Simulation summary

According to r2SCAN meta-GGA, epsilon-TiH2 in I4/mmm (under biaxial strain of +1.6% in the (001) plane) (remark: without LO-TO splitting) has a top zone-centre optical mode of 1405 cm^-1.